Calculated properties

Compound, Symmetry, Functional, Result
F₆H₂Mn, No. 15, r2SCAN+U+rVV10, "conduction-band density-of-states effective mass 14 m0; conduction band effective density of states Nc at 300 K 1.3e+21 per cm³; ΔE to next CB (same spin) 0.01 eV; ΔE from CBM to opposite-spin CBM 1.07 eV; hole effective mass mh* 13 m0; m*_DOS,h 9.9 m0"
RbNaMoO4, P21/m, r²SCAN, "conduction-band density-of-states effective mass 4.9 m0; conduction band effective density of states Nc at 300 K 2.7e+20 per cm³; CB1–CB2 separation 0.00 eV; hole effective mass mh* 7.4 m0; m*_DOS,h 14 m0; valence band effective density of states Nv at 300 K 1.3e+21 per cm³"
Br₈In₃SnTl₃, No. 166, r2SCAN+rVV10, "conduction-band density-of-states effective mass 0.30 m0; conduction band effective density of states Nc at 300 K 4.1e+18 per cm³; CB1–CB2 separation 0.14 eV; hole effective mass mh* 0.43 m0; m*_DOS,h 0.78 m0; valence band effective density of states Nv at 300 K 1.7e+19 per cm³"
Ag₂S₂Se₂SiSr, No. 5, r²SCAN, "conduction-band density-of-states effective mass 0.27 m0; conduction band effective density of states Nc at 300 K 3.5e+18 per cm³; CB1–CB2 separation 1.40 eV; hole effective mass mh* 0.41 m0; m*_DOS,h 0.43 m0; valence band effective density of states Nv at 300 K 7.1e+18 per cm³"
CuO₈W₂Y, No. 2, r²SCAN, "conduction-band density-of-states effective mass 3.1 m0; conduction band effective density of states Nc at 300 K 1.4e+20 per cm³; CB1–CB2 separation 0.50 eV; hole effective mass mh* 3.8 m0; m*_DOS,h 3.6 m0; valence band effective density of states Nv at 300 K 1.7e+20 per cm³"
ammonium fluorotitanate ((NH₄)₂TiF₆), No. 164, r2SCAN+rVV10, "conduction-band density-of-states effective mass 31 m0; conduction band effective density of states Nc at 300 K 4.3e+21 per cm³; CB1–CB2 separation 0.00 eV; hole effective mass mh* 18 m0; m*_DOS,h 34 m0; valence band effective density of states Nv at 300 K 4.9e+21 per cm³"
Br₄FrTl₃, No. 65, r2SCAN+rVV10, "conduction-band density-of-states effective mass 0.60 m0; conduction band effective density of states Nc at 300 K 1.2e+19 per cm³; CB1–CB2 separation 0.34 eV; hole effective mass mh* 1.2 m0; m*_DOS,h 1.9 m0; valence band effective density of states Nv at 300 K 6.5e+19 per cm³"
LaNpN3, Pnma, r²SCAN, "conduction-band density-of-states effective mass 1.8 m0; conduction band effective density of states Nc at 300 K 6.1e+19 per cm³; ΔE to next CB (same spin) 0.00 eV; hole effective mass mh* 2.1 m0; m*_DOS,h 2.7 m0; valence band effective density of states Nv at 300 K 1.1e+20 per cm³"
Br₄I₂NpRb₂, No. 12, r2SCAN+rVV10, "conduction-band density-of-states effective mass 16 m0; conduction band effective density of states Nc at 300 K 1.6e+21 per cm³; ΔE to next CB (same spin) 0.00 eV; hole effective mass mh* 2.5 m0; m*_DOS,h 3.5 m0; valence band effective density of states Nv at 300 K 1.7e+20 per cm³"
Mg₂O₈Ti₃, No. 186, r²SCAN, "conduction-band density-of-states effective mass 7.9 m0; conduction band effective density of states Nc at 300 K 5.6e+20 per cm³; CB1–CB2 separation 0.00 eV; hole effective mass mh* 6.1 m0; m*_DOS,h 18 m0; valence band effective density of states Nv at 300 K 1.9e+21 per cm³"
Li₂Se₃Ti, No. 12, r²SCAN, "conduction-band density-of-states effective mass 2.2 m0; conduction band effective density of states Nc at 300 K 7.9e+19 per cm³; CB1–CB2 separation 0.02 eV; hole effective mass mh* 0.48 m0; m*_DOS,h 0.88 m0; valence band effective density of states Nv at 300 K 2.1e+19 per cm³"
Br₃CeCl, No. 74, r2SCAN+rVV10, "conduction-band density-of-states effective mass 27 m0; conduction band effective density of states Nc at 300 K 3.6e+21 per cm³; CB1–CB2 separation 0.00 eV; hole effective mass mh* 1.5 m0; m*_DOS,h 1.4 m0; valence band effective density of states Nv at 300 K 4.2e+19 per cm³"
BiCaO₆Ru, No. 163, r²SCAN, "conduction-band density-of-states effective mass 2.2 m0; conduction band effective density of states Nc at 300 K 8e+19 per cm³; ΔE to next CB (same spin) 0.00 eV; hole effective mass mh* 2.9 m0; m*_DOS,h 4.4 m0; valence band effective density of states Nv at 300 K 2.3e+20 per cm³"
Pb3Zn3V2TeO14, P321, r²SCAN, "conduction-band density-of-states effective mass 0.62 m0; conduction band effective density of states Nc at 300 K 1.2e+19 per cm³; CB1–CB2 separation 0.11 eV; hole effective mass mh* 3.3 m0; m*_DOS,h 6.0 m0; valence band effective density of states Nv at 300 K 3.7e+20 per cm³"
La2OSe2, Ibam, r²SCAN, "conduction-band density-of-states effective mass 0.48 m0; conduction band effective density of states Nc at 300 K 8.3e+18 per cm³; CB1–CB2 separation 1.39 eV; hole effective mass mh* 0.77 m0; m*_DOS,h 1.1 m0; valence band effective density of states Nv at 300 K 3e+19 per cm³"
CsLiNpCl6, P-31c, r2SCAN+rVV10, "conduction-band density-of-states effective mass 19 m0; conduction band effective density of states Nc at 300 K 2.2e+21 per cm³; ΔE to next CB (same spin) 0.00 eV; ΔE from CBM to opposite-spin CBM 0.48 eV; m*_DOS,h 26 m0; valence band effective density of states Nv at 300 K 3.4e+21 per cm³"
BaMnSe₃Sr, No. 62, r2SCAN+rVV10, "conduction-band density-of-states effective mass 0.63 m0; conduction band effective density of states Nc at 300 K 1.3e+19 per cm³; ΔE to next CB (same spin) 0.11 eV; hole effective mass mh* 4.7 m0; m*_DOS,h 3.5 m0; valence band effective density of states Nv at 300 K 1.6e+20 per cm³"
CuK₂O₈Se₂, No. 2, r²SCAN, "conduction-band density-of-states effective mass 8.1 m0; conduction band effective density of states Nc at 300 K 5.8e+20 per cm³; ΔE to next CB (same spin) 2.48 eV; ΔE from CBM to opposite-spin CBM 1.80 eV; hole effective mass mh* 12 m0; m*_DOS,h 8.5 m0"
WMo3Se8, P-6m2, r2SCAN+rVV10, "conduction-band density-of-states effective mass 2.1 m0; conduction band effective density of states Nc at 300 K 7.6e+19 per cm³; CB1–CB2 separation 0.09 eV; hole effective mass mh* 1.2 m0; m*_DOS,h 1.0 m0; valence band effective density of states Nv at 300 K 2.5e+19 per cm³"
F₆FeY, No. 148, r2SCAN+U, "conduction-band density-of-states effective mass 49 m0; conduction band effective density of states Nc at 300 K 8.6e+21 per cm³; ΔE to next CB (same spin) 0.00 eV; hole effective mass mh* 24 m0; m*_DOS,h 21 m0; valence band effective density of states Nv at 300 K 2.3e+21 per cm³"
Na5MnO4, Pmn21, r2SCAN+U, "conduction-band density-of-states effective mass 7.5 m0; conduction band effective density of states Nc at 300 K 5.1e+20 per cm³; ΔE to next CB (same spin) 0.00 eV; hole effective mass mh* 25 m0; m*_DOS,h 16 m0; valence band effective density of states Nv at 300 K 1.6e+21 per cm³"
GaI₄NaRb₂, No. 10, r2SCAN+rVV10, "conduction-band density-of-states effective mass 0.75 m0; conduction band effective density of states Nc at 300 K 1.6e+19 per cm³; CB1–CB2 separation 0.60 eV; hole effective mass mh* 2.6 m0; m*_DOS,h 7.9 m0; valence band effective density of states Nv at 300 K 5.6e+20 per cm³"
K₄O₄Ti, No. 2, r²SCAN, "conduction-band density-of-states effective mass 0.63 m0; conduction band effective density of states Nc at 300 K 1.2e+19 per cm³; CB1–CB2 separation 0.87 eV; hole effective mass mh* 12 m0; m*_DOS,h 9.6 m0; valence band effective density of states Nv at 300 K 7.4e+20 per cm³"
CsI₆MgV, No. 5, r2SCAN+U+rVV10, "conduction-band density-of-states effective mass 2.9 m0; conduction band effective density of states Nc at 300 K 1.3e+20 per cm³; ΔE to next CB (same spin) 1.04 eV; ΔE from CBM to opposite-spin CBM 1.34 eV; hole effective mass mh* 2.0 m0; m*_DOS,h 1.9 m0"
CaCl₈Li₂Np, No. 2, r2SCAN+rVV10, "conduction-band density-of-states effective mass 10 m0; conduction band effective density of states Nc at 300 K 8.1e+20 per cm³; ΔE to next CB (same spin) 0.03 eV; ΔE from CBM to opposite-spin CBM 0.56 eV; hole effective mass mh* 28 m0; m*_DOS,h 9.0 m0"
monoclinic indium vanadate, No. 12, r²SCAN, "conduction-band density-of-states effective mass 4.0 m0; conduction band effective density of states Nc at 300 K 2e+20 per cm³; CB1–CB2 separation 0.22 eV; hole effective mass mh* 3.5 m0; m*_DOS,h 3.9 m0; valence band effective density of states Nv at 300 K 1.9e+20 per cm³"
O₈P₂SrV, No. 2, r2SCAN+U, "conduction-band density-of-states effective mass 17 m0; conduction band effective density of states Nc at 300 K 1.7e+21 per cm³; ΔE to next CB (same spin) 0.00 eV; ΔE from CBM to opposite-spin CBM 0.78 eV; hole effective mass mh* 7.3 m0; m*_DOS,h 4.2 m0"
C14H16N6O4, P21, r2SCAN+rVV10, "conduction-band density-of-states effective mass 5.9 m0; conduction band effective density of states Nc at 300 K 3.6e+20 per cm³; CB1–CB2 separation 0.00 eV; hole effective mass mh* 3.3 m0; m*_DOS,h 6.4 m0; valence band effective density of states Nv at 300 K 4.1e+20 per cm³"
Ac₂Cs₂Se₆U, No. 12, r2SCAN+rVV10, "conduction-band density-of-states effective mass 8.5 m0; conduction band effective density of states Nc at 300 K 6.2e+20 per cm³; ΔE to next CB (same spin) 0.00 eV; ΔE from CBM to opposite-spin CBM 0.85 eV; hole effective mass mh* 6.2 m0; m*_DOS,h 6.0 m0"
cation-ordered orthorhombic zinc titanium nitride, -, r²SCAN, "conduction-band density-of-states effective mass 1.7 m0; conduction band effective density of states Nc at 300 K 5.4e+19 per cm³; CB1–CB2 separation 0.17 eV; hole effective mass mh* 1.7 m0; m*_DOS,h 5.8 m0; valence band effective density of states Nv at 300 K 3.5e+20 per cm³"
K₂O₁₅Si₆Ti, No. 9, r²SCAN, "conduction-band density-of-states effective mass 32 m0; conduction band effective density of states Nc at 300 K 4.5e+21 per cm³; CB1–CB2 separation 0.00 eV; hole effective mass mh* 6.9 m0; m*_DOS,h 8.3 m0; valence band effective density of states Nv at 300 K 6e+20 per cm³"
CrTiO4, C2/m, r2SCAN+U, "conduction-band density-of-states effective mass 9.0 m0; conduction band effective density of states Nc at 300 K 6.8e+20 per cm³; ΔE to next CB (same spin) 0.01 eV; ΔE from CBM to opposite-spin CBM 1.59 eV; hole effective mass mh* 4.6 m0; m*_DOS,h 3.7 m0"